DFT results

## alpha-pentatantalum trisilicide (I4/mcm), Sn_Ta center (11-fold site), 10% Sn
SOGGA results
mean density of states in a window of roughly ±0.4 eV centred on EF: 0.395 states/eV per atom

## RbScCr2O8 (C2/m)
HSE06 results
calculated largest gap near EF: 3.788 eV
calculated energy gap between occupied and unoccupied states: 3.788 eV

## LaY2Sc3O9 (P1), Ca_Y center (site 1 of 2), 1 in 4
mBEEF results
total spin magnetic moment of the cell: 1 μB
maximum local spin moment: 0.550 μB

## Ga4N3As (Pmn21), neutral Ga vacancy (site 2 of 4), 32-atom cell, from the pure elements
PET-MAD-S 1.6 (machine-learned potential) results
formation energy E_f: 4.97 eV

## La2AuCu, (110) slab, about 8 Å thick (on the ordered crystal's own axes), with Pt for the outermost Au
mBEEF results
mean density of states in a window of roughly ±0.2 eV centred on EF: 0.826 states/eV per atom

## In2TeS (R3m), sheet, 3 layers
r2SCAN+SOC results
calculated direct band gap: 0.283 eV

## Ir3PtNi4Si8 (Pm), neutral V_Ni center (site 2 of 4), 32-atom cell, from the pure elements
PBEsol results
formation energy E_f: 2.48 eV

## L12 AuCu3 (Pm-3m), (311) surface, 5.6 Å film
vdW-DF3-opt2 results
WF: 5.02 eV